{"compound": "actinium bismuth oxide (Ac2BiO2)", "space_group": "Cmce, orthorhombic", "method": "r²SCAN", "theoretical lowest direct bandgap [eV]": 0.57}
{"compound": "Ti28Au12Si2C21", "space_group": "P-1, triclinic", "system": "(001) face", "method": "the study of adsorption in HSE06+D4 (starting from r²SCAN's structures)", "energy change on hydrogen adsorption using the HSE06 hybrid functional with Grimme's D4 dispersion [eV]": -0.45, "energy change on chlorine adsorption using the HSE06 hybrid functional with Grimme's D4 dispersion [eV]": -1.25, "ΔE_H* − ΔE_Cl* at the HSE06-D4 level [eV]": 0.80}
{"compound": "potassium tantalum niobium oxide (K2TaNbO6)", "space_group": "P-1, triclinic", "method": "r²SCAN", "modulus of elasticity in shear [GPa]": 23, "E [GPa]": 59}
{"compound": "K5Mo2O8(OH)·H2O", "space_group": "P21/m, monoclinic", "method": "r²SCAN", "magnetic moment per atom [Bohr magnetons per atom]": 0.0}
{"compound": "Li4Cu2AsP", "space_group": "Pmn21, orthorhombic", "method": "an optimally tuned hybrid with spin-orbit coupling", "theoretical band gap [eV]": 1.3}
{"compound": "zirconium oxide (Zr5O2)", "space_group": "C2/c, monoclinic", "system": "(22-1) face", "method": "r²SCAN", "surface energy γ [J/m²]": 1.8}
{"compound": "CoPt4", "space_group": "I4/mmm", "method": "GGA-PBEsol", "ρ [g/cm3]": 19.61, "density of states at the Fermi level [per eV per atom]": 1.23}
{"compound": "Ba4Fe2Hf2O11", "space_group": "P4/mmm", "method": "HSE", "theoretical band gap [eV]": 3.0}